First-principles data

| crystal | system | functional | remark | quadrupole coupling C_Q of ¹¹⁵In [MHz] |
|---|---|---|---|---|
| amorphous InGaZnO₄ (a-InGaZnO₄) | In atom (bonded to 4 O; to 5 O without the defect; 2.75 Å from the defect) at an O vacancy (charge +2; the missing O was bonded to 2 In, 1 Ga and 1 Zn; nearest metals Zn at 2.5 Å, In at 2.5 Å, Ga at 2.7 Å, In at 2.8 Å and Zn at 3.1 Å) | LAK on r²SCAN geometries | such values missed their lab check, which had only other elements; a learned potential made the glass | -131 |